DFT results

* hafnium tin sulfide HfSn2S6 [P-31m]: PET-OMAD-S+D3(BJ) (machine-learned potential) heat of formation -0.91 eV per atom
* Sc3RhAl3Sn2 intermetallic, (10-10) surface slab, ca. 12 Å thick, in the ordered crystal's own setting, outermost Sc sites occupied by Zr: HSE theoretical electronic band gap 0.00 eV
* Mo3WP6As2 [Cm]: HSE theoretical electronic band gap 0.00 eV
* vanadium tungsten silicide V2WSi6 [C222]: MACE-MPA-0 (machine-learned potential) cell volume per atom 12.9 Å3/atom
* cadmium mercury zinc sulfide Cd3HgZn3S7 [R3m], neutral vacant zinc site (site 3 of 3), 42-atom host supercell: r2SCAN+D3(BJ)-ATM (remark: doubtful: the moment doesn't fit the electron count, so bands are partly filled on this k-mesh) M_tot per cell 1.785 μB, max. atomic spin moment m_s 0.305 μB
* η-Ti3N2 (11-20), d_slab = 7.5 Å: r²SCAN mean NN distance 1.982 Å, vertical distance between the film's topmost and bottommost nuclei 5.863 Å, shortest interatomic distance d_min 1.892 Å
* lanthanum indium bismuth selenide LaIn2BiSe4 [P2/m], neutral vacant indium site (site 2 of 2), 32-atom host supercell: r²SCAN mean outward relaxation of the nearest neighbours around the defect -0.005 Å, greatest distance moved by any host atom 0.258 Å
* Sc3Ru2NiSn3 intermetallic [P-62m]: GGA-PBEsol second-order elastic constant C33 159.0 GPa, second-order elastic constant C44 71.74 GPa, ν_H 0.318, polycrystalline longitudinal elastic wave velocity v_l 5.104 km s⁻¹, shear sound speed (polycrystalline) 2.639 km s⁻¹, elastic-constant Debye temperature T_D 337.3 K
* Ru3Pt2Ni intermetallic [Cm]: r²SCAN DOS within ~0.2 eV of E_F 1.164 states/eV per atom, VRH shear modulus G 114.7 GPa, isotropic Young's modulus in the Voigt–Reuss–Hill (VRH) scheme 304.0 GPa, ν_H 0.325, polycrystalline longitudinal elastic wave velocity v_l 5.395 km s⁻¹, shear sound speed (polycrystalline) 2.746 km s⁻¹
* MgTiAu4 intermetallic [P4/mmm], (110) facet, d_slab = 7.2 Å: HSE12s theoretical electronic band gap 0.00 eV
* Ba2SrAu6 intermetallic [P6/mmm]: GGA-PBEsol cell volume per atom 26.4 Å3/atom
* Sc2RhZn intermetallic [Fm-3m], (110) facet, d_slab = 4.6 Å: PET-MAD-S 1.6 (machine-learned potential) E_surf 1.34 J m⁻²
* silver copper iron oxide AgCuFe2O4 [P-6m2], gold substitutional on silver, 1 in every 4 substituted: GGA-PBEsol (remark: doubtful: it relaxed to a cell whose proportions differ from the given one's by over 8%) DOS within ~0.4 eV of E_F 0.643 states/eV per atom, electron spin polarization in an energy window around E_F -83.13 %, M_tot per cell 8.226 μB, max. atomic spin moment m_s 0.993 μB
* cesium vanadium fluoride Cs2VF4 [I4/mmm], (001) facet, d_slab = 21.9 Å: GGA-PBEsol (remark: not the ground state) E_surf 0.08 J m⁻²
* barium lithium copper arsenide BaLiCuAs2 [P4/nmm]: HSE03 theoretical electronic band gap 0.00 eV
* Ga4AuPtRh8Fe2 [I4/mmm]: PET-OMat-S (machine-learned potential) cell volume per atom 14.3 Å3/atom